Simulation summary

| Compound | Space group | Method | Result | lab value |
|---|---|---|---|---|
| trigonal Ca₂GeBr₆ | P3̄1m | r²SCAN+rVV10 shifted to the HSE06 gap | static refractive index n(0) 1.99; ion-clamped dielectric constant 3.96; refractive index at 589 nm 2.06; static electronic birefringence 0.060; birefringence at 589 nm 0.069; Abbe no. 19 | - |
| orthorhombic CuNiF₄ | Cmmm | r²SCAN+U shifted to the HSE06 gap | static refractive index n(0) 1.56; ion-clamped dielectric constant 2.42; refractive index at 589 nm 1.57; static electronic birefringence 0.030; birefringence at 589 nm 0.033; Abbe no. 45 | - |
| cubic Cs₂PbMnCl₆ | Fm3̄m | r²SCAN+U+rVV10 shifted to the HSE06 gap | static refractive index n(0) 1.85; ion-clamped dielectric constant 3.42; refractive index at 589 nm 1.90; Abbe no. 24; direct optical absorption onset E_onset at 1 μm⁻¹ 4.30 eV; calculated energy difference ΔE (absorption onset minus band gap) 0.26 eV | - |
| CaWO4 | I41/amd | r²SCAN shifted to the HSE06 gap | static refractive index n(0) 1.86; ion-clamped dielectric constant 3.45; refractive index at 589 nm 1.89; static electronic birefringence 0.083; birefringence at 589 nm 0.088; Abbe no. 41 | CaWO4 (I41/a): electronic permittivity 3.4 (in the basal plane); CaWO4 (scheelite, I41/a): refractive index 1.918 (at 589 nm), size of the birefringence 0.016 (single crystal, at 589 nm) |
| orthorhombic Ag₂ClF | Cmce | r²SCAN shifted to the HSE06 gap | static refractive index n(0) 1.95; ion-clamped dielectric constant 3.81; refractive index at 589 nm 2.02; static electronic birefringence 0.019; birefringence at 589 nm 0.026; direct optical absorption onset E_onset at 1 μm⁻¹ 2.92 eV | - |
| tetragonal Cs₂Ga₃ | I4/mmm | r²SCAN shifted to the HSE06 gap | static refractive index n(0) 3.98; ion-clamped dielectric constant 15.8; refractive index at 589 nm 4.62; static electronic birefringence 0.462; birefringence at 589 nm 0.340; direct optical absorption onset E_onset at 1 μm⁻¹ 0.99 eV | - |
| rhombohedral PbZn(SO₄)₂ | R3̄ | r²SCAN shifted to the HSE06 gap | static refractive index n(0) 1.82; ion-clamped dielectric constant 3.30; refractive index at 589 nm 1.84; static electronic birefringence 0.029; birefringence at 589 nm 0.030; Abbe no. 52 | - |
| K8P2Po | Immm | r²SCAN+rVV10 shifted to the HSE06 gap | static refractive index n(0) 2.34; ion-clamped dielectric constant 5.48; refractive index at 589 nm 2.59; static electronic birefringence 0.051; birefringence at 589 nm 0.186; direct optical absorption onset E_onset at 1 μm⁻¹ 1.29 eV | - |
| triclinic C₃₂H₃₄B₂N₄O₄ | P1̄ | r²SCAN+rVV10 shifted to the HSE06 gap | static refractive index n(0) 1.88; ion-clamped dielectric constant 3.54; refractive index at 589 nm 2.04; static electronic birefringence 0.627; birefringence at 589 nm 0.999; direct optical absorption onset E_onset at 1 μm⁻¹ 2.03 eV | - |
| Ca3TeS2 | Immm | r²SCAN+rVV10 shifted to the HSE06 gap | static refractive index n(0) 2.26; ion-clamped dielectric constant 5.12; refractive index at 589 nm 2.38; static electronic birefringence 0.014; birefringence at 589 nm 0.029; direct optical absorption onset E_onset at 1 μm⁻¹ 2.91 eV | - |
| triclinic C₃₀H₃₄ | P1̄ | r²SCAN+rVV10 shifted to the HSE06 gap | static refractive index n(0) 1.89; ion-clamped dielectric constant 3.58; refractive index at 589 nm 2.26; static electronic birefringence 0.561; birefringence at 589 nm 1.345; direct optical absorption onset E_onset at 1 μm⁻¹ 2.25 eV | - |
| CsNa(BF4)2 | R-3 | r²SCAN shifted to the HSE06 gap | static refractive index n(0) 1.35; ion-clamped dielectric constant 1.82; refractive index at 589 nm 1.35; static electronic birefringence 0.003; birefringence at 589 nm 0.003; Abbe no. 130 | - |
| triclinic CdGa₂Se₃S | P1 | r²SCAN+rVV10 shifted to the HSE06 gap | static refractive index n(0) 2.51; ion-clamped dielectric constant 6.29; refractive index at 589 nm 2.69; static electronic birefringence 0.027; birefringence at 589 nm 0.039; direct optical absorption onset E_onset at 1 μm⁻¹ 2.67 eV | - |
| FeTaO4 | C2/m | r²SCAN+U shifted to the HSE06 gap | static refractive index n(0) 2.08; ion-clamped dielectric constant 4.31; refractive index at 589 nm 2.14; static electronic birefringence 0.072; birefringence at 589 nm 0.082; Abbe no. 21 | - |
| monoclinic Pb₂Br₃Cl | C2/m | r²SCAN+rVV10 shifted to the HSE06 gap | static refractive index n(0) 2.16; ion-clamped dielectric constant 4.67; refractive index at 589 nm 2.26; static electronic birefringence 0.065; birefringence at 589 nm 0.075; Abbe no. 17 | - |
| monoclinic Ba₂LaPaAs₄ | P2/m | r²SCAN+rVV10 shifted to the HSE06 gap | static refractive index n(0) 3.53; ion-clamped dielectric constant 12.5; refractive index at 589 nm 3.33; static electronic birefringence 0.218; birefringence at 589 nm 0.316; direct optical absorption onset E_onset at 1 μm⁻¹ 0.78 eV | - |
| triclinic C₃₂H₃₆Br₂N₄ | P1̄ | r²SCAN+rVV10 shifted to the HSE06 gap | static refractive index n(0) 2.18; ion-clamped dielectric constant 4.77; static electronic birefringence 0.913; birefringence at 589 nm 0.906; direct optical absorption onset E_onset at 1 μm⁻¹ 1.67 eV; calculated energy difference ΔE (absorption onset minus band gap) 0.14 eV | - |
| rhombohedral KNaCa₂Br₆ | R3 | r²SCAN+rVV10 shifted to the HSE06 gap | static refractive index n(0) 1.71; ion-clamped dielectric constant 2.93; refractive index at 589 nm 1.74; static electronic birefringence 0.005; birefringence at 589 nm 0.005; Abbe no. 35 | - |
| orthorhombic Ga₅As₂PS₃ | Pmm2 | r²SCAN shifted to the HSE06 gap | static refractive index n(0) 2.73; ion-clamped dielectric constant 7.46; refractive index at 589 nm 3.01; static electronic birefringence 0.014; birefringence at 589 nm 0.072; direct optical absorption onset E_onset at 1 μm⁻¹ 2.36 eV | - |
| monoclinic C₁₆H₁₂O₃ | P2₁ | r²SCAN+rVV10 shifted to the HSE06 gap | static refractive index n(0) 1.90; ion-clamped dielectric constant 3.60; refractive index at 589 nm 2.04; static electronic birefringence 0.252; birefringence at 589 nm 0.247; direct optical absorption onset E_onset at 1 μm⁻¹ 2.49 eV | - |
| tetragonal Rb₂TlZrOF₅ | I4mm | r²SCAN shifted to the HSE06 gap | static refractive index n(0) 1.62; ion-clamped dielectric constant 2.61; refractive index at 589 nm 1.64; static electronic birefringence 0.105; birefringence at 589 nm 0.116; Abbe no. 37 | - |
| rhombohedral RbBiSe₂ | R3̄m | r²SCAN+rVV10 shifted to the HSE06 gap | static refractive index n(0) 2.93; ion-clamped dielectric constant 8.58; refractive index at 589 nm 3.49; static electronic birefringence 0.308; birefringence at 589 nm 0.565; direct optical absorption onset E_onset at 1 μm⁻¹ 2.26 eV | - |
| monoclinic Rb₂Y₂PaSe₆ | C2/m | r²SCAN+rVV10 shifted to the HSE06 gap | static refractive index n(0) 2.16; ion-clamped dielectric constant 4.67; refractive index at 589 nm 2.34; static electronic birefringence 0.157; birefringence at 589 nm 0.306; direct optical absorption onset E_onset at 1 μm⁻¹ 2.16 eV | - |
| monoclinic BaFe(AsO₄)₂ | C2 | r²SCAN+U shifted to the HSE06 gap | static refractive index n(0) 2.00; ion-clamped dielectric constant 4.00; refractive index at 589 nm 2.25; static electronic birefringence 0.431; birefringence at 589 nm 0.851; direct optical absorption onset E_onset at 1 μm⁻¹ 2.30 eV | - |